First-principles data

When Co2Tc2O7 in I41/amd is calculated with PBE+U, the net spin moment is 0.0 Bohr magnetons per atom. When Mg3MnO4 in C2/m (+1.5% uniaxial strain along [001]) is calculated with hybrid DFT (HSE06), the net spin moment is 0.0 Bohr magnetons per atom. We ran DFT (PBE) on K2Mn5Sn3 in I4/mmm and found that its net spin moment is 1.2 Bohr magnetons per atom. When MnCoNi2 in Pmmm (+1% uniaxial strain along [001]) is calculated with DFT (PBEsol), the net spin moment is 0.0 Bohr magnetons per atom. We ran DFT (PBE) on PrNi2B2C in I4/mmm (+2.4% biaxial strain in the (110) plane) (remark: doubtful: the cells may be in different spin or electronic states, so their differences needn't come from the stated change) and found that its net spin moment is 0.3 Bohr magnetons per atom. When Fe5CuSe6 in R-3 (+1.5% biaxial strain in the (0001) plane) is calculated with PW91, the net spin moment is 0.9 Bohr magnetons per atom. When LiFeSb2O7 in C2 is calculated with PBE+U, the net spin moment is 0.0 Bohr magnetons per atom. We ran DFT (PBE) on BiMn2VO7 in Cm (+2% biaxial strain in the (001) plane, other dimensions held) and found that its net spin moment is 0.7 Bohr magnetons per atom. We ran DFT (r2SCAN) on SmCo2Ge2 in I4/mmm (remark: doubtful: the cells may be in different spin or electronic states, so their differences needn't come from the stated change) and found that its net spin moment is 1.1 Bohr magnetons per atom. When K2NiF4-type K2MnF4 (+1% biaxial strain in the (001) plane) is calculated with DFT (PBEsol), the net spin moment is 0.0 Bohr magnetons per atom. When FeCo2NiB2 in Fmm2 is calculated with DFT (PBEsol), the net spin moment is 0.6 Bohr magnetons per atom. We ran vdW-DF-cx on MnFe2Ni9 in Cmmm and found that its net spin moment is 1.2 Bohr magnetons per atom. When tetragonal Sr2CoWO6 is calculated with BLYP, the net spin moment is 0.3 Bohr magnetons per atom. We ran DFT-LDA on CsMnI3 in P63/mmc (+2% biaxial strain in the (0001) plane) and found that its net spin moment is 0.0 Bohr magnetons per atom. We ran DFT (r2SCAN) on V2PAsS6 in Cm and found that its net spin moment is 0.4 Bohr magnetons per atom. We ran PBE+U on SrGeCrNbO6 in F-43m (on the lattice of SrSnCrNbO6) and found that its net spin moment is 0.3 Bohr magnetons per atom. We ran PBEsol+U on a sheet of MnFeBr4 (on the lattice of MnFeCl4) and found that its net spin moment is 1.5 Bohr magnetons per atom. When VSeTe in R3m is calculated with PBE+D3(BJ), the net spin moment is 0.3 Bohr magnetons per atom. When CoAgAl in P3m1 (on the lattice of CoCuAl) is calculated with DFT (PBE), the net spin moment is 0.2 Bohr magnetons per atom. When MnSe in R-3m is calculated with DFT (r2SCAN), the net spin moment is 0.0 Bohr magnetons per atom. When HfMo2TiO8 in P2/m (+1.5% uniaxial strain along [001]) is calculated with PBEsol+U, the net spin moment is 0.3 Bohr magnetons per atom. When EuVSe4 in I41/amd is calculated with DFT (r2SCAN), the net spin moment is 1.0 Bohr magnetons per atom. We ran DFT (PBEsol) on Ti2CoCu in P4/mmm (-0.5% biaxial strain in the (100) plane) (remark: doubtful) and found that its net spin moment is 0.1 Bohr magnetons per atom. We ran DFT (PBE) on Fe7Co in C2/m (-1.5% uniaxial strain along [001]) and found that its net spin moment is 2.3 Bohr magnetons per atom.